Computed values

According to HISS, a C vacancy with added 2 H near the interface of SiO2 on the polar faces of 4H-SiC (3.8 Å deep in 4H-SiC, interface 1, Si-face (0001) 4H-SiC/SiO₂) (remark: one site in one model; shallow levels aren't counted) has a stable charge with the Fermi level at the VBM of 4H-SiC of 2 e and a stable charge with the Fermi level at the CBM of 4H-SiC of -2 e.